Calculated properties

Q: What does PBEsol give for ZrNbV2Ge2 (P4mm)?
A: The resistivity times mean free path, ρλ (in the basal plane) is 13.81 10⁻¹⁶ Ω m², the resistivity times mean free path, ρλ (along c) is 24.00 10⁻¹⁶ Ω m² and the Poisson's ratio (Hill average) is 0.333.

Q: What does PBEsol give for tetragonal Hf<sub>4</sub>Zr (No. 87)?
A: The resistivity times mean free path, ρλ (in the basal plane) is 7.339 10⁻¹⁶ Ω m², the resistivity times mean free path, ρλ (along c) is 7.103 10⁻¹⁶ Ω m², the Poisson's ratio (Hill average) is 0.318, the longitudinal speed of sound in a polycrystal is 3.634 km/s, the transverse speed of sound in a polycrystal is 1.877 km/s and the elastic Debye temperature is 224.3 K.

Q: What does PBEsol give for trigonal SrLaAg<sub>2</sub>Ge<sub>2</sub> (No. 164)?
A: The resistivity times mean free path, ρλ (in the basal plane) is 21.19 10⁻¹⁶ Ω m², the resistivity times mean free path, ρλ (along c) is 22.60 10⁻¹⁶ Ω m², the Poisson's ratio (Hill average) is 0.286, the longitudinal speed of sound in a polycrystal is 3.809 km/s, the transverse speed of sound in a polycrystal is 2.086 km/s and the elastic Debye temperature is 240.6 K.

Task: estimate the r2SCAN result for SrAuSi (P-6m2).
Answer: resistivity times mean free path, ρλ (in the basal plane) 11.98 10⁻¹⁶ Ω m² and resistivity times mean free path, ρλ (along c) 33.39 10⁻¹⁶ Ω m²

Q: What does PBEsol give for Ru3CuAl2 (P4/mmm)?
A: The resistivity times mean free path, ρλ (in the basal plane) is 5.266 10⁻¹⁶ Ω m², the resistivity times mean free path, ρλ (along c) is 8.497 10⁻¹⁶ Ω m², the Poisson's ratio (Hill average) is 0.296, the longitudinal speed of sound in a polycrystal is 6.416 km/s, the transverse speed of sound in a polycrystal is 3.455 km/s and the elastic Debye temperature is 488.9 K.

Q: What does r2SCAN give for tetragonal MgZr<sub>2</sub>Au (No. 99)?
A: The resistivity times mean free path, ρλ (in the basal plane) is 19.51 10⁻¹⁶ Ω m² and the resistivity times mean free path, ρλ (along c) is 18.50 10⁻¹⁶ Ω m².

Task: estimate the r²SCAN-L result for B2 ruthenium monoaluminide (No. 221) (-1.5% uniaxial strain along [111]).
Answer: resistivity times mean free path, ρλ (in the basal plane) 5.636 10⁻¹⁶ Ω m², resistivity times mean free path, ρλ (along c) 5.499 10⁻¹⁶ Ω m², energy relative to the unstrained cell 3.258 meV/atom and uniaxial stress, positive in tension -5.191 GPa

Task: estimate the r2SCAN result for rhombohedral CaScTeSe (No. 160) (on the lattice of CaYTeSe).
Answer: resistivity times mean free path, ρλ (in the basal plane) 17.12 10⁻¹⁶ Ω m² and resistivity times mean free path, ρλ (along c) 35.76 10⁻¹⁶ Ω m²

Task: estimate the N12 result for tetragonal AuPd<sub>2</sub>Sn (No. 123) (remark: doubtful: it relaxed to a cell whose proportions differ from the given one's by over 8%).
Answer: resistivity times mean free path, ρλ (in the basal plane) 10.52 10⁻¹⁶ Ω m² and resistivity times mean free path, ρλ (along c) 12.68 10⁻¹⁶ Ω m²

Task: estimate the r2SCAN result for tetragonal NbNi<sub>2</sub>Zn (No. 123).
Answer: resistivity times mean free path, ρλ (in the basal plane) 8.135 10⁻¹⁶ Ω m² and resistivity times mean free path, ρλ (along c) 13.33 10⁻¹⁶ Ω m²

Q: What does r2SCAN give for tetragonal HfGaAl<sub>2</sub> (No. 139)?
A: The resistivity times mean free path, ρλ (in the basal plane) is 14.39 10⁻¹⁶ Ω m² and the resistivity times mean free path, ρλ (along c) is 17.02 10⁻¹⁶ Ω m².

Q: What does PBEsol give for ScRh2Si2 (I4/mmm)?
A: The resistivity times mean free path, ρλ (in the basal plane) is 18.35 10⁻¹⁶ Ω m², the resistivity times mean free path, ρλ (along c) is 10.35 10⁻¹⁶ Ω m², the Poisson's ratio (Hill average) is 0.291, the longitudinal speed of sound in a polycrystal is 6.605 km/s, the transverse speed of sound in a polycrystal is 3.583 km/s and the elastic Debye temperature is 480.6 K.

Q: What does r2SCAN give for Cd3Pd (I4/mmm)?
A: The resistivity times mean free path, ρλ (in the basal plane) is 9.323 10⁻¹⁶ Ω m² and the resistivity times mean free path, ρλ (along c) is 13.21 10⁻¹⁶ Ω m².

Q: What does r2SCAN give for trigonal VTaNb (No. 156)?
A: The resistivity times mean free path, ρλ (in the basal plane) is 6.023 10⁻¹⁶ Ω m² and the resistivity times mean free path, ρλ (along c) is 5.655 10⁻¹⁶ Ω m².

Task: estimate the PBEsol result for rhombohedral Ca<sub>2</sub>RhAl<sub>3</sub> (No. 166).
Answer: resistivity times mean free path, ρλ (in the basal plane) 14.77 10⁻¹⁶ Ω m², resistivity times mean free path, ρλ (along c) 14.72 10⁻¹⁶ Ω m², Poisson's ratio (Hill average) 0.234, longitudinal speed of sound in a polycrystal 6.257 km/s, transverse speed of sound in a polycrystal 3.688 km/s and elastic Debye temperature 454.1 K

Task: estimate the PBEsol result for trigonal Lu<sub>3</sub>Ag<sub>2</sub>Al (No. 164).
Answer: resistivity times mean free path, ρλ (in the basal plane) 14.13 10⁻¹⁶ Ω m², resistivity times mean free path, ρλ (along c) 21.92 10⁻¹⁶ Ω m², Poisson's ratio (Hill average) 0.333, longitudinal speed of sound in a polycrystal 3.514 km/s, transverse speed of sound in a polycrystal 1.759 km/s and elastic Debye temperature 211.3 K